A15 Mo3Si
functional: r2SCAN
imaginary part of the interband dielectric function at 0.5 eV: 84
imaginary part of the interband dielectric function at 0.75 eV: 41
imaginary part of the interband dielectric function at 1 eV: 32
imaginary part of the interband dielectric function at 1.25 eV: 32
imaginary part of the interband dielectric function at 1.5 eV: 28
imaginary part of the interband dielectric function at 2 eV: 33

Sc3AgN (space group Imma)
functional: r2SCAN
imaginary part of the interband dielectric function at 3 eV: 9.9
imaginary part of the interband dielectric function at 5 eV: 6.8

Ni7Ga (space group Fm-3m)
functional: r2SCAN
imaginary part of the interband dielectric function at 0.5 eV: 117
imaginary part of the interband dielectric function at 0.75 eV: 70
imaginary part of the interband dielectric function at 1 eV: 46
imaginary part of the interband dielectric function at 1.25 eV: 34
imaginary part of the interband dielectric function at 1.5 eV: 24
imaginary part of the interband dielectric function at 2 eV: 17

La2Ni5Si3 (space group Ibam)
functional: r2SCAN
imaginary part of the interband dielectric function at 0.5 eV: 119
imaginary part of the interband dielectric function at 0.75 eV: 59
imaginary part of the interband dielectric function at 1 eV: 32
imaginary part of the interband dielectric function at 1.25 eV: 23
imaginary part of the interband dielectric function at 1.5 eV: 19
imaginary part of the interband dielectric function at 2 eV: 14

NiCoTe4 (space group C2/m)
functional: r2SCAN+rVV10
imaginary part of the interband dielectric function at 3 eV: 10
imaginary part of the interband dielectric function at 5 eV: 6.5

Ti2Rh2Zn3 (space group C2/m)
functional: r2SCAN
imaginary part of the interband dielectric function at 0.5 eV: 53
imaginary part of the interband dielectric function at 0.75 eV: 38
imaginary part of the interband dielectric function at 1 eV: 32
imaginary part of the interband dielectric function at 1.25 eV: 25
imaginary part of the interband dielectric function at 1.5 eV: 25
imaginary part of the interband dielectric function at 2 eV: 23

PdPt2Ag (space group P4/mmm)
functional: r2SCAN
imaginary part of the interband dielectric function at 3 eV: 10
imaginary part of the interband dielectric function at 5 eV: 4.5

Pt2NiAl (space group Cmmm)
functional: r2SCAN
imaginary part of the interband dielectric function at 3 eV: 14
imaginary part of the interband dielectric function at 5 eV: 7.1

YMg14Cu (space group P-6m2)
functional: r2SCAN
imaginary part of the interband dielectric function at 0.5 eV: 163
imaginary part of the interband dielectric function at 0.75 eV: 119
imaginary part of the interband dielectric function at 1 eV: 66
imaginary part of the interband dielectric function at 1.25 eV: 40
imaginary part of the interband dielectric function at 1.5 eV: 24
imaginary part of the interband dielectric function at 2 eV: 13

HfVRh6 (space group P4/mmm)
functional: r2SCAN
imaginary part of the interband dielectric function at 3 eV: 20
imaginary part of the interband dielectric function at 5 eV: 9.7

Hf4Pd2In5 (space group P2/m)
functional: r2SCAN
imaginary part of the interband dielectric function at 3 eV: 15
imaginary part of the interband dielectric function at 5 eV: 10

ScRuCuIn (space group Pmmm)
functional: r2SCAN
imaginary part of the interband dielectric function at 0.5 eV: 29
imaginary part of the interband dielectric function at 0.75 eV: 28
imaginary part of the interband dielectric function at 1 eV: 23
imaginary part of the interband dielectric function at 1.25 eV: 14
imaginary part of the interband dielectric function at 1.5 eV: 16
imaginary part of the interband dielectric function at 2 eV: 17